DFT results

rev-vdW-DF2//r2SCAN+rVV10 gives the reaction N-[C3H7Cl2Si]* + HfCp(NMe2)3 → N-Hf(C5H5)(NMe2)2* + [C3H7Cl2Si]NMe2 (HfCp(NMe2)3 = (cyclopentadienyl)tris(dimethylamido)hafnium) at a full inhibitor layer of trichloro(propyl)silane (bound by Si(nPr)Cl3 + H* → SiC3H7Cl2* + HCl; 2.6 per nm²), less one molecule per cell, on a-Si₃N₄ slab terminated by NH₂ (4.3 nm⁻²) and NH (4.3 nm⁻²) (surface cell area 1.16 nm²) (remark: not checked against measurements; from a constrained structure, not a true saddle; its edge-sharing tetrahedra may be unusually reactive; one patch of a glass that a learned potential made; the slab has a lower form) a transition-state energy relative to the separated reactants of 3.14 eV and a barrier height measured from the adsorbed state of 3.80 eV.
rev-vdW-DF2//r2SCAN+rVV10 predicts that the reaction Ru(C6H6)(chd) → Ru(chd)* + C6H6* (Ru(C6H6)(chd) = (benzene)(1,3-cyclohexadiene)ruthenium) at a full inhibitor layer of acetic acid (bound by AcOH → C2H3O2* + ½ H2; 5.6 per nm²), less one molecule per cell, on TiN(100) (clean surface) (surface cell area 1.78 nm²) (remark: not checked against measurements; from a constrained structure, not a true saddle) has a transition-state energy relative to the separated reactants of -0.05 eV and a ΔE‡ shift of the TS level by the inhibitor (inhibited − uninhibited, best site on each) of 0.64 eV.
rev-vdW-DF2//r2SCAN+rVV10 predicts that the reaction MoCp2H2 → MoH(C5H5)2* + H* (MoCp2H2 = bis(cyclopentadienyl)dihydridomolybdenum) at a full inhibitor layer of butanethiol (bound by BuSH → C4H9S* + ½ H2; 5.9 per nm²) on Mo(110) (clean surface) (surface cell area 1.54 nm²) (remark: not checked against measurements; the inhibitors move aside, over an unknown barrier; the top may be a constrained point on the way into the layer) has a transition-state energy relative to the separated reactants of 3.52 eV and a ΔE‡ shift of the TS level by the inhibitor (inhibited − uninhibited, best site on each) of 6.43 eV.
r2SCAN+rVV10 gives the reaction HfCl4 → HfCl3* + Cl* at a full inhibitor layer of butanoic acid (bound by nPrCOOH → C4H7O2* + ½ H2; 6.3 per nm²), less one molecule per cell, on Ru(0001) (clean surface) (surface cell area 1.57 nm²) (remark: not checked against measurements; from a constrained structure, not a true saddle; the inhibitors move aside, over an unknown barrier; the top may be a constrained point on the way into the layer) a transition-state energy relative to the separated reactants of 0.32 eV and a ΔE‡ shift of the TS level by the inhibitor (inhibited − uninhibited, best site on each) of 3.14 eV.
r2SCAN+rVV10 gives the reaction Ta(NMe2)5 → Ta(NMe2)4* + NMe2* (Ta(NMe2)5 = pentakis(dimethylamido)tantalum) at a full inhibitor layer of acetylacetone (enol) (bound by Hacac → C5H7O2* + ½ H2; 2.7 per nm²) on W(110) (clean surface) (surface cell area 1.48 nm²) (remark: not checked against measurements; from a constrained structure, not a true saddle) a transition-state energy relative to the separated reactants of 4.22 eV, a barrier height measured from the adsorbed state of 5.05 eV and a ΔE‡ shift of the TS level by the inhibitor (inhibited − uninhibited, best site on each) of 6.77 eV.
PBE0-D3(BJ) on r2SCAN+rVV10 geometries predicts that the reaction Si-O + H2O → Si-OH + H-O of one molecule with one Si-O bond in amorphous SiO2 of ordinary density, built by bond switching (at one 1.64 Å bond picked for a low product, with the attacked Si bonded to 4 O, and the leaving O to 2 Si at an angle of 143° to the bond) (remark: barely checked against measurements; the glass is a bond-switching model; probably about 0.2 eV too low, to judge by coupled cluster on molecules) has a saddle-point energy (isolated molecule + pristine glass taken as zero) of 0.78 eV and an Ea (from the molecule's lowest state next to the bond) of 1.03 eV.
rev-vdW-DF2//r2SCAN+rVV10 gives the reaction tBuCOOH → O2CtBu* + H* (by O-H scission; tBuCOOH = pivalic acid) on a-Al₂O₃ with a surface OH coverage of 7.2 per nm² (surface cell area 1.11 nm²) (remark: r2SCAN+rVV10 missed its lab check on barriers; one patch of a glass that a learned potential made; the slab has a lower form) a transition-state energy relative to the separated reactants of -1.11 eV.
optB88-vdW//r2SCAN+rVV10 gives the reaction O-H* + Hf(NMe2)4 → O-Hf(NMe2)3* + HNMe2 (Hf(NMe2)4 = tetrakis(dimethylamido)hafnium) at a full inhibitor layer of (dimethylamino)trimethylsilane (bound by SiMe3(NMe2) + H* → SiC3H9* + C2H7N; 2.7 per nm²), less one molecule per cell, on amorphous WO₃ with 4.1 OH/nm² (model of the native oxide on W) (surface cell area 1.46 nm²) (remark: not checked against measurements; may be too low, as electrons probably enter the slab's coarsely sampled conduction band; one patch of a glass that a learned potential made; the top may be a constrained point on the way into the layer) a transition-state energy relative to the separated reactants of 0.20 eV and a ΔE‡ shift of the TS level by the inhibitor (inhibited − uninhibited, best site on each) of 1.66 eV.
optB88-vdW//r2SCAN+rVV10 gives the reaction [C4H8O]H* + HfCl4 → [C4H8O]HfCl3* + HCl at a full inhibitor layer of butanal (bound by butanal + H* → C4H9O*; 3.0 per nm²), less one molecule per cell, on hydroxylated monoclinic ZrO2(-111), with 4.5 bridging OH per nm² (1.33 nm² cell) (remark: not checked against measurements; an unconfirmed saddle) a transition-state energy relative to the separated reactants of -0.49 eV and a barrier height measured from the adsorbed state of 2.21 eV.
r2SCAN on r2SCAN+rVV10 geometries gives the reaction Si-O + NH3 → Si-NH2 + H-O of one molecule with one Si-O bond in Si₂N₂O (amorphous) (site selected for a low-energy activated complex, Si–O distance 1.63 Å, first shell of 3 O and 1 N for the attacked Si and 2 Si for the leaving O, Si–O–Si = 120°) (remark: barely checked against measurements; a learned potential made the glass; probably about 0.2 eV too low, to judge by coupled cluster on molecules; the attacked bond doesn't fully break) a saddle-point energy (isolated molecule + pristine glass taken as zero) of 0.57 eV and an Ea (from the molecule's lowest state next to the bond) of 1.28 eV.
ωB97M-V//r2SCAN+rVV10 predicts that the reaction O-[C3H9Si]* + Hf(MeCp)2Me2 → O-Hf(MeCp)2Me* + [C3H9Si]Me (Hf(MeCp)2Me2 = dimethylbis(methylcyclopentadienyl)hafnium) at a full inhibitor layer of (dimethylamino)trimethylsilane (bound by SiMe3(NMe2) + H* → SiC3H9* + C2H7N; 2.5 per nm²), less one molecule per cell, on amorphous HfO2 with 6.7 OH per nm² (1.19 nm² cell) (remark: not checked against measurements; a higher saddle may lie on the way; an unconfirmed saddle; one patch of a glass that a learned potential made) has a transition-state energy relative to the separated reactants of 2.12 eV and a barrier height measured from the adsorbed state of 3.37 eV.
r2SCAN+rVV10 gives the reaction Si-H + HF → Si-F + H2 of one molecule with one Si-H bond in SiN:H (Si-rich, amorphous, H content 13 at.%, model Si₅₂N₅₆H₁₆) (H bound to 1 Si is displaced from Si with 1 H and 3 N ligands, at a single representative 1.48 Å bond) (remark: barely checked against measurements; the glass is a bond-switching model; probably about 0.2 eV too low, to judge by coupled cluster on molecules) a saddle-point energy (isolated molecule + pristine glass taken as zero) of 1.16 eV and an Ea (from the molecule's lowest state next to the bond) of 1.63 eV.
optB88-vdW//r2SCAN+rVV10 predicts that the reaction [C2H5O]* + Hf(NMe2)4 → NMe2* + [C2H5O]Hf(NMe2)3 (Hf(NMe2)4 = tetrakis(dimethylamido)hafnium) at a full inhibitor layer of ethanol (bound by EtOH → C2H5O* + ½ H2; 4.7 per nm²) on bare Cu(111) (1.48 nm² cell) (remark: not checked against measurements; from a constrained structure, not a true saddle) has a transition-state energy relative to the separated reactants of -0.29 eV and a barrier height measured from the adsorbed state of 0.53 eV.
optB88-vdW//r2SCAN+rVV10 predicts that the reaction MoO2Br2 → MoOBr2* + O* on Co(0001) (clean surface) (surface cell area 0.84 nm²) (remark: r2SCAN+rVV10 missed its lab check on barriers; from a constrained structure, not a true saddle) has a transition-state energy relative to the separated reactants of -1.95 eV.